DFT results

* LaCu2Sn2 in P4/nmm, +4.5% uniaxial strain along [001], other dimensions held: GGA-PBE (remark: doubtful: the k-mesh, or the interpolation on it, may be too coarse) density of states within about 0.2 eV of the Fermi level 0.393 states/eV per atom
* orthorhombic Ta2S5 in Cmmm, orthorhombic, P = 3 GPa: r²SCAN density of states within about 0.2 eV of the Fermi level 0.469 states/eV per atom
* tetragonal Cd4CBr4 in I4/mmm, tetragonal: DFT-LDA (remark: doubtful) density of states within about 0.2 eV of the Fermi level 0.024 states/eV per atom
* hexagonal Mo2TiN3 in P-6m2, hexagonal: GGA-PBEsol density of states within about 0.2 eV of the Fermi level 0.366 states/eV per atom, shear modulus (Hill average) 213.6 GPa, Young's modulus (Hill average) 531.7 GPa, elastic constant C11 624.1 GPa, elastic constant C12 165.4 GPa, elastic constant C13 206.2 GPa
* cubic RhCo3 in Pm-3m, cubic: GGA-PBE density of states within about 0.2 eV of the Fermi level 1.319 states/eV per atom, mean Fermi velocity 2.824 10⁵ m/s, spin polarisation near the Fermi level -53.63 %, largest spin moment on one atom 1.814 μB, energy relative to the Cmmm structure -8.06 meV/atom
* rhombohedral ordered Li3Cd0.5Zn0.5 in R-3m, rhombohedral, (0001) in-plane biaxial strain of -3.6%, no out-of-plane cell relaxation: TPSS density of states within about 0.2 eV of the Fermi level 0.423 states/eV per atom, energy relative to the unstrained cell 11.03 meV/atom, mean in-plane stress, positive in tension -2.457 GPa
* MgCuSSe in Pmm2: GGA-PBEsol density of states within about 0.2 eV of the Fermi level 0.688 states/eV per atom, mean Fermi velocity 2.946 10⁵ m/s
* rhombohedral LiGaTe2 in R3m, rhombohedral: AM05 (remark: doubtful) density of states within about 0.2 eV of the Fermi level 0.055 states/eV per atom
* CuAuTe in Cmcm: GGA-PBE density of states within about 0.2 eV of the Fermi level 0.187 states/eV per atom
* tetragonal SrZn2Sb2 in P-4m2, tetragonal: DFT-LDA (remark: doubtful) density of states within about 0.2 eV of the Fermi level 0.336 states/eV per atom
* Ti3Pb in P63/mmc, on the lattice of Ti3Sn: GGA-PBE density of states within about 0.2 eV of the Fermi level 1.060 states/eV per atom
* hexagonal ScP in P6_3/mmc, hexagonal: DFT-LDA (remark: doubtful) density of states within about 0.2 eV of the Fermi level 0.080 states/eV per atom
* monoclinic Cu3Al2 in C2/m, monoclinic, (001) in-plane biaxial strain of +1.5%, no out-of-plane cell relaxation: GGA-PBEsol density of states within about 0.2 eV of the Fermi level 0.212 states/eV per atom
* Al2WMo in C2/m, -2% biaxial strain in the (001) plane: GGA-PBEsol density of states within about 0.2 eV of the Fermi level 0.532 states/eV per atom, mean Fermi velocity 6.674 10⁵ m/s, energy relative to the unstrained cell 16.28 meV/atom, mean in-plane stress, positive in tension -8.602 GPa
* cubic K2TlIn in F-43m, cubic: GGA-PBE density of states within about 0.2 eV of the Fermi level 0.257 states/eV per atom, mean Fermi velocity 5.459 10⁵ m/s, shear modulus (Hill average) 5.81 GPa, Young's modulus (Hill average) 15.29 GPa, elastic constant C11 21.10 GPa, elastic constant C12 10.10 GPa
* LiVS2 in P-3m1: GGA-PBEsol (remark: doubtful) density of states within about 0.2 eV of the Fermi level 0.440 states/eV per atom, mean Fermi velocity 2.919 10⁵ m/s
* Ni4Sn3Si in Pm, +3% biaxial strain in the (010) plane, other dimensions held: GGA-PBEsol density of states within about 0.2 eV of the Fermi level 0.317 states/eV per atom, energy relative to the unstrained cell 19.99 meV/atom, mean in-plane stress, positive in tension 6.468 GPa
* MAX-phase Ti2GaC: r²SCAN density of states within about 0.2 eV of the Fermi level 0.310 states/eV per atom
* LiSn2Si4 in Amm2: rev-vdW-DF2 (remark: doubtful) density of states within about 0.2 eV of the Fermi level 0.429 states/eV per atom
* corundum-type Ti2O3 in R-3c, +0.5% uniaxial strain along [0001]: GGA-PBEsol (remark: doubtful) density of states within about 0.2 eV of the Fermi level 0.421 states/eV per atom
* tetragonal MnFeCo in I4mm, tetragonal, under uniaxial strain of -1% in the [110] direction: GGA-PBEsol (remark: doubtful) density of states within about 0.2 eV of the Fermi level 1.384 states/eV per atom, mean Fermi velocity 2.768 10⁵ m/s, spin polarisation near the Fermi level -22.57 %, largest spin moment on one atom 1.449 μB, energy relative to the unstrained cell 0.652 meV/atom, uniaxial stress, positive in tension -2.265 GPa
* osbornite (TiN), under uniaxial strain of +2% in the [001] direction: PW91 density of states within about 0.2 eV of the Fermi level 0.438 states/eV per atom, mean Fermi velocity 6.810 10⁵ m/s, energy relative to the unstrained cell 5.742 meV/atom, uniaxial stress, positive in tension 9.448 GPa
* trigonal Sn4BNS2 in P-3m1, trigonal: GGA-PBEsol density of states within about 0.2 eV of the Fermi level 0.368 states/eV per atom
* trigonal AuCu3Sn4 in P-3m1, trigonal, shear strain of +3.6% between the [11-20] and [1-100] directions: GGA-PBE density of states within about 0.2 eV of the Fermi level 0.354 states/eV per atom, energy relative to the unstrained cell 1.801 meV/atom, shear stress 0.795 GPa
* orthorhombic ZrMoCSn in Pmm2, orthorhombic: DFT-LDA density of states within about 0.2 eV of the Fermi level 0.896 states/eV per atom, mean Fermi velocity 3.036 10⁵ m/s
* orthorhombic Zn3PBi in Pmm2, orthorhombic, (001) in-plane biaxial strain of +2.4%, no out-of-plane cell relaxation: WC density of states within about 0.2 eV of the Fermi level 0.238 states/eV per atom, mean in-plane stress, positive in tension 2.511 GPa
* orthorhombic MoAg in Cmmm, orthorhombic, (100) in-plane biaxial strain of +2%, no out-of-plane cell relaxation: GGA-PBE density of states within about 0.2 eV of the Fermi level 0.756 states/eV per atom, mean Fermi velocity 5.211 10⁵ m/s, energy relative to the unstrained cell 12.32 meV/atom, mean in-plane stress, positive in tension 5.954 GPa
* tetragonal NiFe2Co in I4/mmm, tetragonal: GGA-PBEsol (remark: doubtful) density of states within about 0.2 eV of the Fermi level 1.077 states/eV per atom, spin polarisation near the Fermi level -34.35 %
* CuS in P42/mmc, +0.5% uniaxial strain along [110]: DFT-LDA density of states within about 0.2 eV of the Fermi level 0.359 states/eV per atom, mean Fermi velocity 6.700 10⁵ m/s, energy relative to the unstrained cell -0.043 meV/atom, uniaxial stress, positive in tension -0.144 GPa
* tetragonal MgReSbBi in I4/mmm, tetragonal: GGA-PBE (remark: doubtful) density of states within about 0.2 eV of the Fermi level 0.773 states/eV per atom
* CrNbN2 in R-3m, at 5 GPa: GGA-PBEsol density of states within about 0.2 eV of the Fermi level 0.497 states/eV per atom, mean Fermi velocity 5.028 10⁵ m/s, spin polarisation near the Fermi level 0.52 %, largest spin moment on one atom 1.722 μB
* TiNbGe2Si2 in C2, -0.8% biaxial strain in the (100) plane: GGA-PBEsol density of states within about 0.2 eV of the Fermi level 0.286 states/eV per atom